DFT results

formula	system	functional	remark	result
CF3 adsorbate on the (0001) surface of α-quartz SiO2 with a geminal silanol coverage of 9.7 per nm²	molecular adsorption, coverage 0.70 nm⁻²	HSE06-D3//r2SCAN+rVV10	the same calculation in r2SCAN+rVV10 missed its lab check	E_ads (negative for stable adsorption) -0.14 eV
CO2 adsorbed on the fluorinated α-Al2O3(0001) surface with a bridging F density of 15.3 nm⁻²	molecular adsorption, coverage 0.73 nm⁻²	r2SCAN+rVV10	not checked against measurements	E_ads (negative for stable adsorption) -0.18 eV
HNEtMe adsorbed on hydroxylated monoclinic HfO2(-111), with 2.3 terminal OH and 2.3 bridging OH per nm²	molecular adsorption, coverage 0.76 nm⁻²	ωB97M-V//r2SCAN+rVV10	not checked against measurements	E_ads (negative for stable adsorption) -1.61 eV
SiH4 adsorbed on H-terminated Si(100)-(2×1) with one H per dimer atom	molecular adsorption, coverage 0.85 nm⁻²	HSE06-D3//r2SCAN+rVV10	not checked against measurements	E_ads (negative for stable adsorption) -0.30 eV
adsorbed CH3CH(CH3)CH3 on Ru(10-15)	-	optB88-vdW//rev-vdW-DF2	the same calculation in rev-vdW-DF2 missed its lab check	adsorption energy (negative values indicate binding) -0.76 eV; formation energy with CH4(g) and H2(g) as reference states 1.14 eV
H2 on C-precovered Mo(321) (7.2 C/nm²)	surface cell area 1.11 nm²	optB88-vdW//rev-vdW-DF2	the same calculation in rev-vdW-DF2 missed its lab check on clean surfaces; the surface itself rearranges	adsorption energy (negative values indicate binding) -0.45 eV